Simulation summary

Within MACE-MPA-0 (machine-learned potential), PtPd₃Au₂ (110) (space group P4/mmm, tetragonal) (11.9 Å thick layer) is found to have a surface energy of 1.41 J/m².
The (010) surface of Sc2CoSiGe (space group C2/m) (7.8 Å film) was studied in GAM (remark: doubtful: it includes the strain energy of another functional's geometry), where its surface energy equals 2.13 J/m².
The (100) surface of SrMg2PtIn (space group I4mm) (13.1 Å film) was studied in HSE06 (remark: doubtful: it includes the strain energy of another functional's geometry), where its surface energy equals 0.77 J/m².
TaNiSi (101̄1) (space group R3̄m, rhombohedral) (6.6 Å thick layer) was studied in MS-PBEl (remark: doubtful: it includes the strain energy of another functional's geometry), where its surface energy equals 2.30 J/m².